First-principles data

interstitial H near the interface of amorphous Al2O3 on ZnO(11-20), within amorphous Al₂O₃, 1.9 Å off interface 1, attached to 1 O in charge state q = +1, to 1 Al in charge state q = -1; HSE06 (remark: one site in one model); total spin moment in charge state -1: 0.00 Bohr magnetons; nearest-neighbour distance of the H atom (H–Al), q = -1: 1.800 Å; IAO-based partial atomic charge on H at total charge -1: -0.29 e
hydrogen–nitrogen-vacancy complex in the vicinity of the Si(001)–Si₃N₄ interface, in the amorphous Si₃N₄, 2.1 Å away from interface 1; HSE06 (remark: one site in one model; the defect moves or rebonds away from this site); total spin moment in charge state -1: 1 Bohr magnetons; nearest-neighbour distance of the H atom (H–Si), q = -1: 1.477 Å; IAO-based partial atomic charge on H at total charge -1: -0.15 e; Hirshfeld spin population of the most spin-polarized atom, Si, charge state -1: 0.52 Bohr magnetons
N on O's site with added H near the interface of amorphous SiO2 on amorphous InGaZnO4, 6.5 Å into the amorphous InGaZnO4 from interface 1; HSE06 (remark: one site in one model; the passivant doesn't stay bonded at the defect); total spin moment in charge state +4: 0.00 Bohr magnetons
Si at the C site near the interface of nitrided SiO₂ over 4H-SiC(112̄0), 4-fold Si-coordinated site in 4H-SiC, 2.1 Å away from interface 2; HSE06 (remark: one site in one model); total spin moment in charge state 0: 0.00 Bohr magnetons; minimum bond length at the Si atom (Si–Si bond), charge state 0: 2.144 Å; IAO-based partial atomic charge on Si at total charge 0: -0.35 e
O vacancy with 2 La in place of 2 Hf beside it near the interface of orthorhombic HfO2(100) on amorphous SiO2, orthorhombic HfO₂ side, distance to interface 1 = 0.7 Å; HSE06 (remark: one site in one model); total spin moment in charge state -1: 1 Bohr magnetons; Hirshfeld spin population of the most spin-polarized atom, La, charge state -1: 0.25 Bohr magnetons
a Si vacancy near the interface of HfO2/SiO2 on Si(110), 2.7 Å into the Si from interface 4, the lower (110) face of Si against SiO2, at a site bonded to 4 Si; HSE06 (remark: one site in one model); total spin moment in charge state +1: 1 Bohr magnetons; minimum Si–Si distance across the vacancy (q = +1): 2.69 Å; Hirshfeld spin population of the most spin-polarized atom, Si, charge state +1: 0.51 Bohr magnetons
O vacancy with 2 N in place of 2 O beside it near the interface of Al2O3 on Si(001), a-Al₂O₃, 0.2 Å from interface 1 = upper Si(001) surface in contact with Al₂O₃; HSE06 (remark: one site in one model; its rebonding leaves an atom further out short of a bond; its depth differs with its charge); total spin moment in charge state 0: 0.00 Bohr magnetons
interstitial-type F defect near the boundary of non-crystalline HfO₂ on non-crystalline InGaZn₄O₇, within amorphous HfO₂, 4.6 Å off interface 1, attached to 2 Hf in charge state q = +1, to 3 Hf in charge state q = -1; HSE06 (remark: one site in one model); total spin moment in charge state 0: 1 Bohr magnetons; nearest-neighbour distance of the F atom (F–Hf), q = 0: 2.196 Å; IAO-based partial atomic charge on F at total charge 0: -0.55 e; Hirshfeld spin population of the most spin-polarized atom, O, charge state 0: 0.63 Bohr magnetons